hybrid DFT (HSE06) gives In6P5N (C222, orthorhombic) a calculated smallest direct gap of 0.751 eV.